First-principles data

Q: What does harmonic transition-state theory on RPBE//rev-vdW-DF2 give for the reaction NH3* → NH2* + H* on Al-terminated Al3Ti(110)?
A: The log10 k_fwd (s⁻¹) at 200 °C is 0.2, the log10 k_fwd (s⁻¹) at 300 °C is 2.3, the log10 k_fwd (s⁻¹) at 400 °C is 3.7, the log10 of the backward rate constant in site⁻¹ s⁻¹ at 300 °C and unit coverages is 1.3 and the log10 of the reactive sticking coefficient at 300 °C is -8.8.

Q: What does HSE06 on r2SCAN geometries give for a Ga atom (bonded to 5 O at 1.86 to 2.05 Å) in amorphous InGaZnO_x (In/Ga/Zn molar ratio 1/3/2) (quenched sample no. 2, free of defects) (remark: such values missed their lab check; a learned potential made the glass)?
A: The C_Q (e²qQ/h) of ⁷¹Ga is 27.6 MHz.

Task: estimate the r2SCAN+rVV10 result for polar orthorhombic (Pca21) HfO2 with Al on 6.25% of the cation sites and compensating vacancies on 1.56% of the O sites (clamped to the polar phase's (001) plane at +2% biaxial strain, in its own lowest orientation, one quasi-random Hf30Al2O63 cell) (remark: not checked against measurements).
Answer: pseudocubic lattice parameter, shortest axis 4.944 Å, intermediate-length cell edge in the pseudocubic setting 5.098 Å and longest pseudocubic lattice constant 5.327 Å

Q: What does DFT-LDA give for orthorhombic Pca2_1 HfO₂:Si with Si on 6.25% of cation sites and the dopants put into adjacent cation planes in turn, the planes normal to the polar phase's c axis (Hf₃₀Si₂O₆₄ cell, zero applied stress, homogeneous P reversal with polar → spacer and spacer → polar layer transformation) (remark: the same calculation in r2SCAN+rVV10 missed its lab check; another path to the same state is lower; real films switch at far lower fields)?
A: The ideal coercive field from the steepest point of the switching energy profile, forward is 18.5 MV/cm and the intrinsic coercive field from max. dE/dP along the path, backward switching is 18.2 MV/cm.